Task: estimate the PET-MAD-S 1.6 (machine-learned potential) result for Sc$_4$CSeS$_2$ [P2/m].
Answer: lowest q = 0 optical phonon frequency ν$_{opt}$ (minus sign if imaginary) 131.7 cm-1

Q: What does DFT (LDA) give for NbPtZn [P-6m2]?
A: The lowest q = 0 optical phonon frequency ν$_{opt}$ (minus sign if imaginary) is 76.10 cm-1.